Calculations on an isolated Pt adatom on strained Al(111) (in-plane ε_xx = ε_yy = −1.5%) with GGA-PBEsol (remark: the same calculation in r2SCAN+rVV10 missed its lab check on metal adatoms) yield an adsorption energy referenced to the isolated gas-phase atom (negative if bound) of -6.675 eV.
With RPBE, we obtain for a single Mo adatom on Ta(110) with Ge in a quarter of its top layer (remark: the same calculation in r2SCAN+rVV10 missed its lab check on metal adatoms; a lower site may have been missed; the adatom is metastable, as it's lower once it enters or rearranges the surface; the clean slab's structure differs between functionals; the added element's arrangement is assumed) an adsorption energy referenced to the isolated gas-phase atom (negative if bound) of -4.772 eV.
With RPBE, we obtain for a single Co adatom on Cu(100) with Pt in a quarter of its top layer (remark: the same calculation in r2SCAN+rVV10 missed its lab check on metal adatoms; the added element's arrangement is assumed) an adsorption energy referenced to the isolated gas-phase atom (negative if bound) of -2.819 eV.
With RPBE, we obtain for a Fe monomer on Au(111) (remark: the same calculation in r2SCAN+rVV10 missed its lab check on metal adatoms) an adsorption energy referenced to the isolated gas-phase atom (negative if bound) of -2.430 eV.